{"compound": "(110) V2Ir3Al surface", "space_group": "P4/mmm, no. 123", "system": "7.9 Å thick", "method": "HSEsol+SOC", "calculated energy band gap [eV]": 0.0}